Calculated properties

I⁻ formation from gaseous C₂F₃I by electron-induced ion-pair dissociation, leaving C₂F₃⁺ (parent molecule: trifluoroiodoethylene) was studied in B2GP-PLYP-D3(BJ)//ωB97X-D3(BJ) (remark: not checked against measurements; a ground state's spin is unsure), where its thermochemical threshold energy at 0 K equals 9.89 eV.
Within r2SCAN-D4//ωB97X-D3(BJ), the gas-phase dissociative ionization e⁻ + SbH2(SiMe3) → SbH(SiMe3) + H⁺ + 2 e⁻ (remark: not checked against measurements) is found to have a thermochemical threshold energy at 0 K of 16.32 eV.
Within PBE0-D3(BJ)//ωB97X-D3(BJ), the gas-phase dissociative electron attachment e⁻ + Ir(allyl)(CO) → Ir(allyl)⁻ + CO (remark: not checked against measurements) is found to have a thermochemical threshold energy at 0 K of 2.02 eV.
Within B2GP-PLYP-D3(BJ)//ωB97X-D3(BJ), the gas-phase dissociative electron attachment e⁻ + IrO2F → IrOF⁻ + O (remark: not checked against measurements) is found to have a thermochemical threshold energy at 0 K of 2.23 eV.
the dissociative attachment process e + MoO₃ → O + MoO₂⁻ in the gas phase was studied in r2SCAN-D4//ωB97X-D3(BJ) (remark: not checked against measurements), where its thermochemical threshold energy at 0 K equals 4.11 eV.
Within B2GP-PLYP-D3(BJ)//ωB97X-D3(BJ), the gas-phase dissociative electron attachment e⁻ + Ti(NEtMe) → Ti⁻ + NEtMe (remark: not checked against measurements; a ground state's spin is unsure) is found to have a thermochemical threshold energy at 0 K of 2.84 eV.
the gas-phase dissociative electron attachment e⁻ + Zr(CH2SiMe3)Cl3 → Zr(CH2SiMe3)Cl2⁻ + Cl was studied in B2GP-PLYP-D3(BJ)//ωB97X-D3(BJ) (remark: not checked against measurements; a ground state's spin is unsure), where its thermochemical threshold energy at 0 K equals 4.04 eV.
the gas-phase dissociative electron attachment e⁻ + In(NMe2)2 → In(NMe2) + NMe2⁻ was studied in ωB97M-V//ωB97X-D3(BJ) (remark: not checked against measurements), where its thermochemical threshold energy at 0 K equals 0.12 eV.